Computed values

According to r2SCAN, of the electrons alone, at long wavelengths, Sb2S3 (space group Pnma) has a birefringence of 0.834 and a refractive index of 3.329. When Sb2S3 (amorphous) is measured, the refractive index is 3.148 (at 633 nm, ellipsometry). When Sb2S3 (stibnite, Pnma) is measured, the size of the birefringence is 0.37 (single crystal, at 431 nm, difference of two measured principal indices).

According to HSE06, of the electrons alone, at long wavelengths, Rb2(CO2)2(C2O4) (space group C2/m) has a birefringence of 0.172 and a refractive index of 1.393.